Simulation summary

Ta4NbVC2N4 (P3m1) by AM05 (remark: doubtful: it includes the strain energy of another functional's geometry) => energy of mixing ΔE_mix (reference states: Ta2NbCN2 and Ta2VCN2, both in space group P3m1) 4.752 meV atom⁻¹